DFT results

PBE run on Rh (elemental rhodium) finished: bulk modulus = 259 GPa [measured: bulk modulus = 264.78 GPa (298 K)]
PBE run on TaNbCN in No. 156, +2.4% (0001) biaxial strain finished: atomic volume = 14 Å^3/atom